## Au₇Ag₅ (space group C2/m), In incorporated on the Ag sublattice (next to 5 Ag and 7 Au), 1 out of 15
DFT (LDA) results
remark: doubtful: it includes the strain energy of another functional's geometry
ΔE_sub: -0.5 eV